DFT results

PrMn2Ge2 (No. 139); r²SCAN; incompressibility: 82 GPa
C14H6CoKN2O8 (No. 88); r2SCAN+rVV10; incompressibility: 23 GPa
Zr4PdPt (Cmmm); r²SCAN; incompressibility: 138 GPa
CaSb3 (No. 2); r2SCAN+rVV10; incompressibility: 37 GPa
ordered NbW2.5Mo2.5 (No. 12); r²SCAN; incompressibility: 276 GPa
ScZrSi (No. 189); r²SCAN; incompressibility: 110 GPa
P2Te3O11 (P21/c); r²SCAN; incompressibility: 37 GPa
Co12P7 (No. 174); r²SCAN; incompressibility: 215 GPa
TiP-type HfAs (No. 194); r²SCAN; incompressibility: 135 GPa
BaGe(BO3)2 (No. 148); r²SCAN; incompressibility: 123 GPa
CaAu4Zn2 (No. 139); r²SCAN; incompressibility: 106 GPa
SrCoSi (P4/nmm); r2SCAN+rVV10; incompressibility: 44 GPa
MgIn2O4 (P4122); r²SCAN; incompressibility: 155 GPa
hcp Cd (P63/mmc); r²SCAN; incompressibility: 48 GPa; vs experimental value: bulk modulus = 46.7 GPa (298 K, isothermal)
Rb2BiWO4(PO4) (Ibca); r²SCAN; incompressibility: 51 GPa
TiSnBi (Fddd); r²SCAN; incompressibility: 82 GPa